Simulation summary

Crystal & Space group & System & Functional & Remark & Result \\
\hline
BaPd2P4 & I4/mmm & (100) surface, 6.8 Å film & r2SCAN+rVV10 & - & DOS near EF (about ±0.2 eV) 0.202 states/eV per atom \\
Ru2Pt2NiAl5 & P4/mmm & - & DFT (r2SCAN) & doubtful & DOS near EF (about ±0.2 eV) 0.368 states/eV per atom \\
PtPd5 & C2/m, #12 & (0 1 0) surface plane, film thickness 4.1 Å & DFT (PBEsol) & - & DOS near EF (about ±0.2 eV) 2.727 states/eV per atom \\
WNiSi & Pnma, #62 & (0 0 1) surface plane, film thickness 3.5 Å & DFT (PBEsol) & - & DOS near EF (about ±0.2 eV) 0.704 states/eV per atom \\
Ta4NbC4 & I4/m & - & rMS-RPBEl & - & DOS near EF (about ±0.2 eV) 0.334 states/eV per atom \\
V3Ag2 & I4/mmm, #139 & (1 1 0) surface plane, film thickness 6.4 Å & DFT (r2SCAN) & - & DOS near EF (about ±0.2 eV) 0.742 states/eV per atom \\
MnFeNi2 & R3m, #160 & - & DFT (r2SCAN) & - & DOS near EF (about ±0.2 eV) 0.680 states/eV per atom; mean magnitude of the group velocity on the Fermi surface 3.595 10⁵ m/s; near-EF spin polarization -53.24 %; max. atomic spin moment ms 3.499 μB \\
ScCo6Ge6 & P6/mmm, #191 & (10-11) surface plane, film thickness 7.5 Å & DFT (r2SCAN) & - & DOS near EF (about ±0.2 eV) 0.732 states/eV per atom \\
ZrNi5B2 & Immm, #71 & (1 0 0) surface plane, film thickness 8.4 Å & r2SCAN+rVV10 & - & DOS near EF (about ±0.2 eV) 0.491 states/eV per atom \\
SrIrPdGa2 & P4/nmm, #129 & (1 0 0) surface plane, film thickness 6.5 Å & DFT (PBEsol) & doubtful & DOS near EF (about ±0.2 eV) 0.616 states/eV per atom \\
TiMnRuSn & F-43m, #216 & (1 1 0) surface plane, film thickness 6.5 Å & DFT (r2SCAN) & doubtful & DOS near EF (about ±0.2 eV) 0.653 states/eV per atom; near-EF spin polarization -20.80 %; max. atomic spin moment ms 3.832 μB \\
LuPtSn & P-62m & - & hybrid DFT (HSE06) & - & DOS near EF (about ±0.2 eV) 0.256 states/eV per atom \\
Ta2NbRu3 & P4/mmm & - & DFT (r2SCAN) & - & DOS near EF (about ±0.2 eV) 0.629 states/eV per atom \\
Pt2AgZn2 & P4/mbm, #127 & (1 0 0) surface plane, film thickness 11.0 Å & DFT (LDA) & - & DOS near EF (about ±0.2 eV) 0.260 states/eV per atom \\
Y4AgZn & P4/mmm, #123 & (1 1 0) surface plane, film thickness 5.0 Å & DFT (r2SCAN) & - & DOS near EF (about ±0.2 eV) 1.080 states/eV per atom \\
Hf3Se2 & I4/mmm, #139 & two-dimensional structure, 1 layer thick & r2SCAN+rVV10 & doubtful: the average over energy may be far from the value at the Fermi level itself, and can even change the other way & DOS near EF (about ±0.2 eV) 0.265 states/eV per atom \\
NbAu2Ag & R3m, #160 & (11-20) surface plane, film thickness 4.4 Å & DFT (PBEsol) & - & DOS near EF (about ±0.2 eV) 0.646 states/eV per atom \\
YIr2B2 & Fddd, #70 & (0 1 0) surface plane, film thickness 4.6 Å & hybrid DFT (HSE06) & - & DOS near EF (about ±0.2 eV) 0.535 states/eV per atom \\
ThC & - & (001) film, about 8 Å thick & PBEsol+SOC & - & DOS near EF (about ±0.2 eV) 0.353 states/eV per atom \\
Ti2Cu3Si & P6_3/mmc, #194 & (10-10) surface plane, film thickness 8.4 Å & HSEsol & - & DOS near EF (about ±0.2 eV) 0.331 states/eV per atom; near-EF spin polarization 27.31 %; max. atomic spin moment ms 1.304 μB \\
Ti2FeIr & Fm-3m, #225 & - & DFT (LDA) & - & DOS near EF (about ±0.2 eV) 0.743 states/eV per atom; mean magnitude of the group velocity on the Fermi surface 3.411 10⁵ m/s; near-EF spin polarization 54.60 %; max. atomic spin moment ms 0.927 μB \\
Nb4GaC2P & P-6m2 & (11-20) surface, 8.0 Å film & rev-vdW-DF2 & - & DOS near EF (about ±0.2 eV) 0.668 states/eV per atom \\
Pt5PdGe2Si & Amm2, #38 & (0 1 0) surface plane, film thickness 22.8 Å & HSE12s & - & DOS near EF (about ±0.2 eV) 0.180 states/eV per atom \\
ZrMo4 & I4/m, #87 & - & SG4 & - & DOS near EF (about ±0.2 eV) 0.577 states/eV per atom \\
Ba2SrAg & Pnma, #62 & (1 0 0) surface plane, film thickness 4.2 Å & DFT (r2SCAN) & - & DOS near EF (about ±0.2 eV) 1.144 states/eV per atom \\
Sr2MgAu & - & thin film exposing the (110) face, ca. 8 Å thick, in the ordered crystal's own setting, outermost Au sites occupied by Pt & DFT (r2SCAN) & doubtful & DOS near EF (about ±0.2 eV) 0.710 states/eV per atom \\
Ag3CuAl3 & I4mm & (110) surface, 4.2 Å film & vdW-DF-cx & doubtful & DOS near EF (about ±0.2 eV) 0.319 states/eV per atom \\
AuAg & Pmma, #51 & (0 0 1) surface plane, film thickness 20.0 Å & hybrid DFT (HSE06) & - & DOS near EF (about ±0.2 eV) 0.225 states/eV per atom \\
YRuCo2Ga4 & R-3m, #166 & - & DFT (LDA) & - & DOS near EF (about ±0.2 eV) 0.546 states/eV per atom \\
ScNi2P2 & I4/mmm & (100) surface, 7.4 Å film & vdW-DF-cx & - & DOS near EF (about ±0.2 eV) 0.534 states/eV per atom \\
IrZnIn2 & P6_3/mmc, #194 & - & BEEF-vdW & - & DOS near EF (about ±0.2 eV) 0.227 states/eV per atom \\
Mg5Ni & P4/mmm, #123 & (1 1 0) surface plane, film thickness 4.4 Å & hybrid DFT (HSE06) & - & DOS near EF (about ±0.2 eV) 0.460 states/eV per atom \\